First-principles data

Q: What does r2SCAN+U give for 9R-CsNiF₃ (calculated at 300 K)?
A: The lattice thermal conductivity within one 100 nm grain (a) is 1.5 W/(m K), the lattice thermal conductivity within one 100 nm grain (b) is 1.5 W/(m K) and the lattice thermal conductivity within one 100 nm grain (c) is 2.0 W/(m K).

Task: estimate the r2SCAN+rVV10 result for Ba₃SmInS₆ (R3̄c) (calculated at 300 K).
Answer: lattice thermal conductivity within one 100 nm grain (a) 1.2 W/(m K), lattice thermal conductivity within one 100 nm grain (b) 1.2 W/(m K) and lattice thermal conductivity within one 100 nm grain (c) 1.7 W/(m K)

Q: What does r2SCAN+rVV10 give for BaCa₂As₂ (P3̄m1) (calculated at 300 K)?
A: The lattice thermal conductivity within one 100 nm grain (a) is 2.5 W/(m K), the lattice thermal conductivity within one 100 nm grain (b) is 2.5 W/(m K) and the lattice thermal conductivity within one 100 nm grain (c) is 1.8 W/(m K).

Q: What does r2SCAN+U give for CuNiAuO4 (Imma) (at 300 K) (remark: metallic, and in good metals electrons carry most of the heat; the lattice part leaves out scattering by electrons, so may be too high)?
A: The lattice thermal conductivity within one 100 nm grain (a) is 4.3 W/(m K), the lattice thermal conductivity within one 100 nm grain (b) is 5.2 W/(m K) and the lattice thermal conductivity within one 100 nm grain (c) is 4.5 W/(m K).

Q: What does r2SCAN+U give for Y2FeCrO6 (P21/c) (at 300 K)?
A: The lattice thermal conductivity within one 100 nm grain (a) is 4.2 W/(m K), the lattice thermal conductivity within one 100 nm grain (b) is 4.1 W/(m K) and the lattice thermal conductivity within one 100 nm grain (c) is 4.4 W/(m K).

Q: What does r2SCAN+rVV10 give for BiGeTe₃ (P3̄1m) (calculated at 300 K)?
A: The lattice thermal conductivity within one 100 nm grain (a) is 1.7 W/(m K), the lattice thermal conductivity within one 100 nm grain (b) is 1.7 W/(m K) and the lattice thermal conductivity within one 100 nm grain (c) is 0.54 W/(m K).

Q: What does r2SCAN meta-GGA give for MgZn2As2 (P-3m1) (at 300 K)?
A: The lattice thermal conductivity within one 100 nm grain (a) is 2.2 W/(m K), the lattice thermal conductivity within one 100 nm grain (b) is 2.2 W/(m K) and the lattice thermal conductivity within one 100 nm grain (c) is 1.4 W/(m K).

Q: What does r2SCAN meta-GGA give for Sc₃BO₆ (Cmc2₁) (calculated at 600 K)?
A: The lattice thermal conductivity within one 100 nm grain (a) is 2.9 W/(m K), the lattice thermal conductivity within one 100 nm grain (b) is 2.3 W/(m K) and the lattice thermal conductivity within one 100 nm grain (c) is 3.9 W/(m K).

Q: What does r2SCAN+U give for Zn₂CoO₄ (P4₁22) (calculated at 600 K)?
A: The lattice thermal conductivity within one 100 nm grain (a) is 3.5 W/(m K), the lattice thermal conductivity within one 100 nm grain (b) is 3.5 W/(m K) and the lattice thermal conductivity within one 100 nm grain (c) is 3.8 W/(m K).

Task: estimate the r2SCAN+U result for Ga2AlCrO6 (R3) (at 300 K).
Answer: lattice thermal conductivity within one 100 nm grain (a) 8.1 W/(m K), lattice thermal conductivity within one 100 nm grain (b) 8.1 W/(m K) and lattice thermal conductivity within one 100 nm grain (c) 8.6 W/(m K)

Q: What does r2SCAN meta-GGA give for Sr₃Ga₂N₄ (C2/c) (calculated at 300 K)?
A: The lattice thermal conductivity within one 100 nm grain (a) is 2.8 W/(m K), the lattice thermal conductivity within one 100 nm grain (b) is 2.7 W/(m K) and the lattice thermal conductivity within one 100 nm grain (c) is 2.8 W/(m K).

Task: estimate the r2SCAN+rVV10 result for CdIn₂Se₄ (P4̄2m) (calculated at 300 K).
Answer: lattice thermal conductivity within one 100 nm grain (a) 3.1 W/(m K), lattice thermal conductivity within one 100 nm grain (b) 3.1 W/(m K) and lattice thermal conductivity within one 100 nm grain (c) 1.8 W/(m K)

Q: What does r2SCAN+rVV10 give for Mg₃SnTe₄ (P2/c) (calculated at 300 K)?
A: The lattice thermal conductivity within one 100 nm grain (a) is 1.1 W/(m K), the lattice thermal conductivity within one 100 nm grain (b) is 1.0 W/(m K) and the lattice thermal conductivity within one 100 nm grain (c) is 1.1 W/(m K).

Task: estimate the r2SCAN meta-GGA result for double perovskite Ca₂ScNbO₆ (calculated at 300 K).
Answer: lattice thermal conductivity within one 100 nm grain (a) 3.8 W/(m K), lattice thermal conductivity within one 100 nm grain (b) 3.7 W/(m K) and lattice thermal conductivity within one 100 nm grain (c) 4.0 W/(m K)

Q: What does r2SCAN+rVV10 give for Ca₂SnI₆ (P3̄1m) (calculated at 300 K)?
A: The lattice thermal conductivity within one 100 nm grain (a) is 1.0 W/(m K), the lattice thermal conductivity within one 100 nm grain (b) is 1.0 W/(m K) and the lattice thermal conductivity within one 100 nm grain (c) is 0.35 W/(m K).

Q: What does r2SCAN meta-GGA give for YSc3O6 (P21/m) (at 300 K)?
A: The lattice thermal conductivity within one 100 nm grain (a) is 3.6 W/(m K), the lattice thermal conductivity within one 100 nm grain (b) is 7.6 W/(m K) and the lattice thermal conductivity within one 100 nm grain (c) is 4.2 W/(m K).